crystal, system, functional, remark, closest approach of the molecule's F to any inhibitor H atom [Å], precursor W height relative to the top of the undisturbed layer (highest heavy atom) [Å], net molecular charge in the adsorbed state (Bader partitioning) [e]
bare TiN(100), "WF6 adsorbed on a full inhibitor layer of butanethiol (bound by BuSH → C4H9S* + ½ H2; 5.6 per nm²), less one molecule per cell,, 1.78 nm² cell", r2SCAN+rVV10, it binds more strongly between the inhibitors; the reference layer relaxed to a lower form, 2.43, 1.4, -0.38